Task: estimate the r²SCAN+rVV10//rev-vdW-DF2 result for the reaction Al(CH3CH(CH2)CH3)2* + Ti(N(CH3)2)2Cl2* → Al(CH3CH(CH2)CH3)2Cl* + Ti(N(CH3)2)2Cl* on Al-terminated γ-TiAl(110) (remark: the same calculation in rev-vdW-DF2 missed its lab check; the slab's lower magnetic state isn't used).
Answer: activation barrier from the separately adsorbed reactants 0.61 eV

Task: estimate the RPBE//rev-vdW-DF2 result for the step from cyclo[C(C(C)(CH3))CCC(CH2)CHCH]* and O* (initial state) to cyclo[C(C(C)(CH3))CCC(CH)CHCH]* and OH* (final state) on the Ru(0001) facet.
Answer: activation barrier from the separately adsorbed reactants 1.54 eV

Task: estimate the r²SCAN+rVV10//rev-vdW-DF2 result for the reaction Ir(acac)* + O* → Ir(CH3C(O)CC(CH3)O)* + OH* on Ir(211) (acac: acetylacetonate) (remark: the same calculation in rev-vdW-DF2 missed its lab check).
Answer: activation barrier from the separately adsorbed reactants 1.80 eV

Task: estimate the RPBE//rev-vdW-DF2 result for the reaction N2H4* + O* → NH2NH* + OH* on Mo(110) precovered with 10.7 O per nm² (1.12 nm² cell) (remark: the layer has a lower arrangement that the search missed; the layer rearranges into a higher form than its reference, and a lower one may exist).
Answer: activation barrier from the separately adsorbed reactants 1.60 eV, reverse activation barrier from the separately adsorbed products 1.69 eV and energy of the transition state less that on the clean surface, both relative to the gas 1.35 eV

Q: What does rev-vdW-DF2 give for the CHCHCHCO + O → CCHCHCO + OH reaction with all species adsorbed on Rh(111) (remark: this method missed its lab check)?
A: The activation barrier from the separately adsorbed reactants is 1.28 eV.

Task: estimate the r²SCAN+rVV10//rev-vdW-DF2 result for the reaction TiCpCl3* + H* → TiCl3* + CpH* on Si-terminated C54-TiSi2(111) (remark: the same calculation in rev-vdW-DF2 missed its lab check; the path may rise further; only an estimate, as no saddle converged).
Answer: activation barrier from the separately adsorbed reactants 2.19 eV